Calculated properties

| Compound | Space group | Case | Functional | Remark | Result |
|---|---|---|---|---|---|
| 4H-SiC | P63mc | vanadium (V, which isn't a vacancy) on Si's site, 4H polytype, charge -1, spin 1, on the quasi-cubic site of Si, about C3v symmetry, nucleus: Si with 4 C at 1.85 to 1.91 Å, 3.14 Å from the atom with the most spin, mean of 3 alike | r2SCAN on HSE06 geometries | the isotropic part lacks core polarization | isotropic ²⁹Si hyperfine coupling a -17.3 MHz; axial ²⁹Si hyperfine coupling b (A∥ = a + 2b) -0.84 MHz |
| amorphous oxide with a metal composition of In:Ga:Zn = 3:1:1 | - | Ga atom (bonded to 4 O; 3.20 Å from the defect) at interstitial H (charge -1; as H on metal; nearest metals In at 1.8 Å, In at 2.3 Å, In at 2.7 Å, In at 3.0 Å and Ga at 3.2 Å) | HSE06 on r2SCAN geometries | such values missed their lab check; a learned potential made the glass; usually not the lowest form at this charge | quadrupole coupling C_Q of ⁷¹Ga -16.2 MHz |
| (0001)-oriented α-Al₂O₃ with a hydroxylated surface (15.3 bridging OH sites/nm²) | - | band of the rock of CH3 bonded to Si (mixed with the antisymmetric Si-C stretch of CH3 bonded to Si; Al-O stretch of OH bonded to two Al; the 3rd highest in wavenumber of 3 such; 2 modes per cell) at the reacting site after the step O-H* + SiMe3(NMe2) → O-SiMe3* + HNMe2, 1.4 nm² per periodic cell | r2SCAN+rVV10 | not checked against measurements; the product may have lower forms | infrared intensity (per cell, field normal to the surface) 10 km/mol |
| gaseous Al(SiH3)Cl2 | - | name: dichloro(silyl)aluminium | binary-encounter-Bethe (BEB) theory on G0W0 levels//ωB97X-D3(BJ) | this method missed its lab check | peak total electron-impact ionization cross section 14.2 Å² |
| a free-standing (100) film of 6 cation layers cut from antipolar orthorhombic (Pbca) HfO2 | - | indexed on a 10.0 × 5.2 × 5.0 Å cell, with 2 × (O replaced by 2 F) on each face per 26 Å² cell | HSE06 on r2SCAN+rVV10 geometries | not checked against measurements; the bare film is only metastable | energy change from the bare film (per O replaced by 2 F, taking up HF and giving off H2O, negative if favorable) -2.391 eV; change in ionisation energy from the bare film (from the bulk band edge, mean of both faces) -0.06 eV |
| wurtzite ZnO with Zr on 4.17% of the cation sites and compensating vacancies on 4.17% of the cation sites | - | stress-free, one quasi-random Zn44Zr2O48 cell, single domain | DFT (LDA) | not checked against measurements | elastic constant C11 192 GPa; elastic constant C12 120 GPa; elastic constant C13 106 GPa; elastic constant C33 181 GPa; elastic constant C44 35 GPa |
| interstitial indium near the interface between amorphous HfO₂ and the underlying amorphous InGaZn₄O₇ | - | 6.8 Å into the amorphous InGaZn4O7 from interface 1, bonded to 5 O at charge +3 | DFT-r2SCAN | one site in one model; shallow levels aren't counted; includes a wider rearrangement of the stack; the defect moves or rebonds away from this site | stable charge across the gap of amorphous InGaZn4O7 3 e |
| rutile MgF₂ | - | point defect Ba(Mg) | r2SCAN with HSE06 band edges + a polaron self-interaction correction | such peaks were too low in GaN | emission peak if radiative (electron capture at charge +1) 4.95 eV |
| an O vacancy holding two H in amorphous In-Ga oxide (In:Ga = 1:5) | - | - | DFT-HSE06 | a learned potential made the glass; not checked against measurements; the RPA puts such levels lower in energy | standard deviation over sites of the transition level (+2/0) 0.21 eV; standard deviation over sites of the transition level (+2/0, after any downhill hop at each charge) 0.24 eV |
| Hf | No. 194 | Crᵢ migration | optB86b-vdW on r2SCAN geometries | the same calculation in r2SCAN missed its lab check | energy of the highest saddle above the substitutional guest 1.48 eV |
| oxidative attack of Cl₂ on the In–As bond of the In(OH)₂(H₂O)–AsH₂ cluster model of InAs in water | - | with 3 extra water molecules treated explicitly, 1 mol L⁻¹ etchant, oxidation via a multistep mechanism | ωB97M-V/SMD//B3LYP-D4 | this method missed its lab check; includes the metal's uptake of water; the metal may hold too few waters | electronic energy of the first intermediate relative to the separated reactants (with the bond whole and a new group other than water on the metal after the oxidant has split) -339.6 kJ/mol; electronic energy of the second intermediate relative to the separated reactants (with the bond whole and a new group other than water on the metal after the oxidant has split) -336.0 kJ/mol |
| alpha-cristobalite SiO₂ (101) surface carrying 4.9 × 10¹⁴ single silanols/cm² | - | band of the rock of CH3 bonded to C (mixed with the C-C stretch of CH3 bonded to C; the 3rd highest in wavenumber of 3 such; one mode per cell) at the reacting site after the step O-H* + SiMe3(NEt2) → O-SiMe2(NEt2)* + CH4, 1.6 nm² per periodic cell | r2SCAN+rVV10 | such values missed their lab check in r2SCAN+rVV10; the product may have lower forms | harmonic wavenumber 1090 cm-1 |
| clean Si(100)-p(2×2) asymmetric-dimer surface after addition of 8.5 F/nm² | - | one impact of a neutral 25 eV Ar atom, polar angle 0°, aim 0.1 Å from highest Si, trajectory clearing F at 1.4 Å above the top by 0.78 Å and Si at the top by 0.10 Å, T_slab = 0 K | r2SCAN molecular dynamics | not checked against measurements; one trajectory, not a mean | kinetic energy of the reflected Ar 0.27 eV; share of its energy that the reflected Ar keeps 1.1 %; exit angle of the reflected Ar (from the normal) 13 degrees; scattering angle of the reflected Ar (from its incident direction) 167 degrees |
| single oxygen vacancy flanked by 2 N that substitute for 2 O, near the interface of amorphous HfO₂ on amorphous SiO₂ | - | z = 0.3 Å into amorphous HfO₂, with z = 0 at interface 1 | DFT-HSE06 | one site in one model; a metastable level; includes a wider rearrangement of the stack; this method missed its lab check | transition level above valence band of amorphous HfO2 (+1/0) 1.30 eV; transition level above valence band of amorphous HfO2 (0/-1) 5.29 eV; transition level above valence band of amorphous HfO2 (-1/-2) 4.07 eV |
| the reaction ScCp2Cl* → ScCp2* + Cl* on Al/Sc-terminated Al3Sc(111) precovered with 15.3 Al per nm² | - | 2.03 nm² cell | harmonic transition-state theory on RPBE//rev-vdW-DF2 | the surface itself rearranges; the layer rearranges into a higher form than its reference, and a lower one may exist; only an estimate, as no saddle converged; may be too fast, as any rise to the separated fragments isn't counted | log10 of the forward rate constant in s⁻¹ (200 °C) 2.6; log10 of the forward rate constant in s⁻¹ (300 °C) 4.3; log10 of the forward rate constant in s⁻¹ (400 °C) 5.6; log10 of the reaction probability per collision from the gas (300 °C) -9.5 |
| aqueous cleavage of the Si-O bond of Si(OH)3-OSO2OH (a cluster model of SiO2 in sulfuric acid) by H3PO4 with H3O⁺ | - | 3 extra explicit H2O, [preassociated etchant] = 1 M, associative mechanism | ωB97M-V/C-PCM//B3LYP-D4 | this method missed its lab check | Gibbs energy of the reactant complex relative to the separated reactants (25 °C) 9.9 kJ/mol; Gibbs energy of the first transition state relative to the separated reactants (Si-O forms and H transfer, 25 °C) 44.4 kJ/mol; Gibbs energy of the first intermediate relative to the separated reactants (adduct, 25 °C) 38.4 kJ/mol; Gibbs energy of the second transition state relative to the separated reactants (H transfer, 25 °C) 27.2 kJ/mol; Gibbs energy of the second intermediate relative to the separated reactants (adduct, 25 °C) 18.0 kJ/mol; Gibbs energy of the third transition state relative to the separated reactants (Si-O breaks, 25 °C) 21.8 kJ/mol |